DFT results

crystal & space group & system & theory & remark & result \\
\hline
theta-aluminum oxide & - & interstitial antimony diffusion, path: the lowest for long-range travel along one line, charge -1 & HSE06 hybrid DFT & not checked against measurements & E_mig 0.33 eV; ΔV_m (> 0 if the migration barrier rises under compression) 3.5 Å^3; slope of migration energy vs. tensile biaxial strain in the (001) plane -10 meV/%; strain sensitivity of the diffusion (migration) barrier, ∂E_m/∂ε, uniaxial stress along [100], tension positive -2 meV/% \\
amorphous In2O3 & - & O atom (neighbours In at 2.07 Å (which has 5 O), In at 2.15 Å (5 O), In at 2.21 Å (6 O), In at 2.30 Å (6 O)), defect-free, quenched sample 5 & LAK ΔSCF on r²SCAN geometries & not checked against measurements; a learned potential made the glass & XPS chemical shift ΔE_b of the O 1s level relative to its mean in the defect-free film 0.22 eV \\
diffusion of the pair of substitutional Cu and a vacancy on Si sites along the Σ11 (113)[1-10] symmetric tilt grain boundary in fluorite CoSi2 & - & - & r2SCAN meta-GGA & not checked against measurements & defect segregation energy, E_seg, from the CoSi₂ bulk to the boundary (negative for attraction) -3.02 eV \\
Ru(0001) with one fcc-bound H atom per top-layer Ru atom & - & C atom (in a molecule with no bond to the surface; bonded to N and 2 C; C-N 1.36 Å, C-C 1.40 to 1.41 Å) of intact adsorbed benzotriazole, adsorbate coverage of 0.99 per nm² & r²SCAN ΔSCF on r²SCAN+rVV10 geometries & not checked against measurements; a charge-transfer final state, so the main line may lie higher & core-level C 1s binding-energy shift (relative to C bonded to N and 2 C in gaseous benzotriazole, 1.36, 1.39 and 1.41 Å from its heavy neighbours, after adding the adsorbate-free surface's work function) -1.18 eV; final-state (screening) part of the C 1s shift (relative to C bonded to N and 2 C in gaseous benzotriazole, 1.36, 1.39 and 1.41 Å from its heavy neighbours, after adding the adsorbate-free surface's work function) -1.56 eV \\
bare Ta(110) & - & band of the bend of CH bonded to two C and two Ta (mixed with the C-C stretch of CH bonded to two C and Ta; the 5th highest in wavenumber of 9 such; 2 modes per cell) at the reacting site after the step RuCp2 → Ru(C5H5)* + C5H5*, 1.2 nm² cell & rev-vdW-DF2 & such values missed their lab check in r2SCAN+rVV10; the product may have lower forms & intensity-weighted centroid of the harmonic frequencies 937 cm⁻¹ \\
3C-silicon carbide & No. 216 & defect pair of a hydrogen interstitial and nitrogen incorporated on the carbon sublattice (Hᵢ–N_C), 3C polytype, charge 0, C2v symmetry, local vibrational mode: the 4th highest of 4, in a phonon gap & r2SCAN meta-GGA & its lab check passed, but had no case like this & harmonic wavenumber 671 cm⁻¹ \\
ordered Hf₀.₅Zr₀.₅O₂ & No. 7 & defect pair of titanium incorporated on the hafnium sublattice and fluorine incorporated on the oxygen sublattice (TiHf–FO), polar orthorhombic phase, Hf and Zr in alternate (001) planes, charge +2, spin 1/2, on the O site with 1 Hf and 2 Zr at a mean 2.11 Å, about C1 symmetry, nucleus: Hf with 7 O at 2.11 to 2.22 Å, 2.16 Å from the atom with the most spin & r²SCAN on HSE06 geometries & - & spin-up minus spin-down electron count in the atom's Voronoi cell -0.007 electrons \\
TiC & Fm-3m & Cd migration by the vacancy mechanism, on C's site, paired with a vacancy of C & RPBE on r²SCAN geometries & not checked against measurements & vacancy–solute binding energy, positive for attraction 0.13 eV \\